According to r2SCAN+rVV10 with HSE06 band edges, the Cu(100)/NiF$_{2}$(100) interface (remark: this method failed a lab check: a barrier's change between two metals on one substrate) has an electron Schottky barrier of 2.43 eV and a hole Schottky barrier of 3.56 eV. At the r2SCAN+rVV10 with HSE06 band edges level, the polar orthorhombic hafnia-structured HfO$_{2}$(110)–CuZn(110) interface shows an electron Schottky barrier of 2.61 eV. At the r2SCAN+rVV10 level, a film of ferroelectric orthorhombic HfO$_{2}$(100) on Zr$_{3}$GeO$_{8}$(001) shows a work of separation of 3.40 J m⁻², a shortest nearest-neighbor distance across the interface of 2.13 Å and an interface dipole barrier of 0.18 eV. At the DFT-r2SCAN level, Ir2Si on CdS(0001) shows an interfacial energy γ of 1.08 J m⁻². According to r2SCAN+rVV10, a film of Co$_{2}$FeSi(110) on HoMg(110) has a work of separation of 3.44 J m⁻², a shortest nearest-neighbor distance across the interface of 2.69 Å and a junction contact potential of 1.25 eV. According to dielectric-dependent PBE0, a-Al$_{0.7}$Y$_{0.3}$O$_{0.91}$N$_{0.39}$ on a 4H-SiC substrate (remark: a learned potential made the glass) has a calculated E$_{g}$ of the dielectric of 5.006 eV. At the dielectric-dependent PBE0 level, amorphous Sc0.6Zr0.4O1.7 on SiGe (remark: a learned potential made the glass; this method failed its lab check) shows a calculated E$_{g}$ of the dielectric of 5.636 eV. At the r2SCAN+rVV10 level, F-43m CuCl(100) on P-1 HfZrO4(001) [baddeleyite (001)] shows a work of separation of 0.92 J m⁻², a shortest nearest-neighbor distance across the interface of 1.99 Å and an interface dipole barrier of 0.53 eV. According to r2SCAN+rVV10, a film of tetragonal ZrO$_{2}$(001) on 1L MoTe$_{2}$ (remark: an idealized interface; this method failed its lab check) has a static (relaxed-ion) inverse interfacial capacitance of 10.3 m²/F and a relaxed-ion equivalent oxide thickness change ΔEOT of 3.6 Å. According to a dielectric-dependent hybrid+SOC, the β-(Al0.125Ga0.875)2O3–β-(Al0.625Ga0.375)2O3 heterointerface, coherently strained to (001)-oriented β-(Al0.625Ga0.375)2O3 has a CBM of β-(Al0.625Ga0.375)2O3 relative to β-(Al0.125Ga0.875)2O3 of 1.034 eV, a calculated bandgap of β-(Al0.125Ga0.875)2O3 of 5.494 eV and a calculated bandgap of β-(Al0.625Ga0.375)2O3 of 6.701 eV. According to DFT-r2SCAN, a largely disordered Ca$_{3}$Ir/a-ZrO$_{2}$ stack, with 4.5 O/nm² at the interface (remark: a learned potential made the glass) has a work function of the separated electrode of 2.896 eV. At the r2SCAN+rVV10 level, a film of Sr(10-10) on Cs$_{2}$O(0001) (remark: this method failed a lab check: work of separation) shows a work of separation of 0.19 J m⁻². At the r2SCAN+rVV10 level, a film of CuAl$_{2}$(101) on Ti$_{2}$AlN(0001) shows a work of separation of 3.84 J m⁻², a shortest nearest-neighbor distance across the interface of 2.55 Å and a junction contact potential of -0.21 eV. At the DFT-HSE06 level, gold contact on InP, Au(001)/InP(001), with selenium on the phosphorus site at the interface (1.43·10¹⁴ at./cm²) (remark: a lone dopant may differ; an idealized interface; the same calculation in r2SCAN failed its lab check on Si and Ge) shows a Δφ$_{Bn}$, doped minus clean interface of -0.33 eV. According to r2SCAN+rVV10, a film of ZrGe$_{2}$(010) on YOF(0001) (remark: this method failed a lab check: work of separation) has a work of separation of 0.55 J m⁻². According to DFT-r2SCAN, the amorphous SiO$_{2}$/largely crystalline HfO$_{2}$ stack with an Ba–Cs oxide layer, 75% Ba and 25% Cs (remark: a learned potential made the glass) has a ΔV$_{T}$ of -1.542 V, a Δt (thickness added to the stack) of 3.309 Å and an energy relative to the crystalline oxide, normalised per cation of -1.465 eV. At the r2SCAN+rVV10 level, a film of PtCoO$_{2}$(01-12) on orthorhombic BaTiO$_{3}$(010) (remark: this method failed a lab check: work of separation) shows a work of separation of 0.90 J m⁻². At the r2SCAN+rVV10 level, a film of LiZn(100) on Ag$_{2}$BaGeS$_{4}$(001) shows a shortest nearest-neighbor distance across the interface of 2.39 Å and an interface dipole barrier of -0.68 eV. At the DFT-r2SCAN level, the AlGaN$_{2}$(0001)–TaPd$_{2}$ interface shows an interfacial energy γ of 1.55 J m⁻². According to DFT-r2SCAN, the GaSb(110)–TaPd$_{2}$ interface has an interfacial energy γ of 0.28 J m⁻². At the r2SCAN+rVV10 level, a film of LaOF(001) on SrRuO$_{3}$(010) (remark: this method missed its lab check) shows a bulk static dielectric constant of the film material along the film normal of 10.7 and an optical dielectric constant of the film's bulk crystal along the film normal of 3.15. According to r2SCAN+rVV10 with HSE06 band edges, the corundum-structured Ga$_{2}$O$_{3}$(0001)–Tl(0001) interface has an electron Schottky barrier of 1.17 eV. According to DFT-HSE06, (0001)-oriented Y$_{3}$Si$_{5}$ contact on (111)-oriented silicon, with arsenic substituted for silicon at the interface (1.3·10¹⁴ at./cm²) (remark: a lone dopant may differ; an idealized interface; the same calculation in r2SCAN failed its lab check) has an n-type SBH of 0.18 eV and a valence-band Schottky barrier of 0.97 eV. At the r2SCAN+rVV10 level, a film of YIr$_{2}$(110) on Rh$_{2}$P(110) shows a work of separation of 3.87 J m⁻², a shortest nearest-neighbor distance across the interface of 2.23 Å and a junction contact potential of -0.38 eV. At the DFT-r2SCAN level, the amorphous SiO$_{2}$/largely crystalline HfO$_{2}$ stack with an Po–La oxide layer, 75% Po and 25% La (remark: a learned potential made the glass) shows a Δt (thickness added to the stack) of 3.116 Å and an energy relative to the crystalline oxide, normalised per cation of -0.178 eV. At the r2SCAN+rVV10 level, a film of ZrSe$_{3}$(001) on ZnAl$_{2}$Se$_{4}$(100) shows a work of separation of 0.17 J m⁻², a shortest nearest-neighbor distance across the interface of 3.65 Å and an interface dipole barrier of 0.03 eV. According to r2SCAN+rVV10 with HSE06 band edges, the NbGa$_{3}$(001)/SrHfO$_{3}$(010) interface (remark: this method failed a lab check: a barrier's change between two metals on one substrate) has an electron Schottky barrier of 1.91 eV and a hole Schottky barrier of 3.83 eV. At the DFT-HSE06 level, hydrogen at an interfacial interstitial position in the Ti$_{5}$Si$_{3}$(0001)/Si$_{0.5}$Ge$_{0.5}$(111) contact (1.88·10¹⁴ at./cm²) (remark: an idealized interface; the same calculation in r2SCAN failed its lab check) shows an n-type SBH of 0.56 eV and a valence-band Schottky barrier of 0.36 eV. At the r2SCAN+rVV10 with dielectric-dependent hybrid r2SCAN band edges level, a film of AlInAs$_{2}$(112) [zincblende (110)] on CuAlTe$_{2}$(110), fit 2 (remark: not checked against measurements) shows a VBM of AlInAs$_{2}$ relative to CuAlTe$_{2}$ of -0.27 eV and a CBM of AlInAs$_{2}$ relative to CuAlTe$_{2}$ of -0.92 eV. According to r2SCAN+rVV10, the TaN-ended ε-TaN-structured TaN(11−21)–Al$_{3}$Sc(111) interface has an equilibrium interface separation d$_{eq}$ of 2.11 Å. According to DFT-r2SCAN, a Ti$_{3}$Ru/a-Al$_{2}$O$_{3}$ stack (remark: a learned potential made the glass; this method failed a lab check: effective work function on HfO₂) has a WF_eff of 3.671 eV. At the r2SCAN+rVV10 with HSE06 band edges level, R-3m CuAlO2(01-12) on Pmc21 InGaN2(100) [wurtzite (11-20)] shows a VBM of CuAlO$_{2}$ relative to InGaN$_{2}$ of 0.59 eV and a CBM of CuAlO$_{2}$ relative to InGaN$_{2}$ of 2.49 eV.